- D019 Mn₃Ga (space group P6₃/mmc, no. 194): DFT (r2SCAN) (remark: not the ground state) near-Fermi-level density of states (DOS, window half-width ≈ 0.4 eV) 0.758 states/eV per atom, electron spin polarization in an energy window around EF -50.42 %, largest on-site spin moment 3.672 Bohr magnetons [experiment: ordered moment = 2.4 μB (D0_19, for Mn)]
- NaScGe2O6 (space group C2/c), (001) surface, 10.7 Å film: HISS theoretical Eg^dir 4.324 eV
- Sr2Pt4GaAl3 (space group P-4m2), neutral Pt vacancy (site 2 of 3), 30-atom cell: rMS-RPBEl near-Fermi-level density of states (DOS, window half-width ≈ 0.4 eV) 0.451 states/eV per atom
- Pt2Se3Te (space group P21/m), sheet, 2 layers: DFT (r2SCAN) E_vac − EF 4.95 eV
- FeRh4AuGa2 (space group P4/mmm): DFT (r2SCAN) (remark: doubtful: it relaxed to a cell whose proportions differ from the given one's by over 8%) atomic volume 14.1 Å³/atom
- 4Hb-TaS₂, Pt_{Ta} (site 1 of 2), 1 out of 12: r2SCAN+D3(BJ) near-Fermi-level density of states (DOS, window half-width ≈ 0.4 eV) 0.468 states/eV per atom
- orthorhombic Co₆Fe₃Al₂In (space group Immm, no. 71): MACE-MPA-0 (machine-learned potential) ΔHf -0.20 eV/atom
- rhombohedral ScTl₂InBr₆ (space group R3, no. 146), S_{Br} (site 2 of 2), 1 out of 18: HISS theoretical maximum gap around the Fermi energy 1.569 eV, theoretical occupied-unoccupied gap 1.282 eV, cell spin magnetic moment 1 Bohr magnetons, largest on-site spin moment 0.265 Bohr magnetons
- CdHg2Zn2Se5 (space group Imm2), (010) surface, 4.2 Å film: DFT (LDA) IP 5.39 eV
- D019 MoCo₃, Ta_{Co}, 1 out of 18: DFT-PBEsol energy of substitution 1.21 eV
- orthorhombic MgNiSi (space group Pnma, no. 62), (010) surface plane, 9.9 Å thick film: hybrid DFT (HSE06) near-Fermi-level density of states (DOS, window half-width ≈ 0.2 eV) 0.306 states/eV per atom
- orthorhombic Ge₂Si₃C₃ (space group Amm2, no. 38), v_{Si}× (3-fold site), supercell size: 32 atoms: DFT (LDA) near-Fermi-level density of states (DOS, window half-width ≈ 0.4 eV) 0.118 states/eV per atom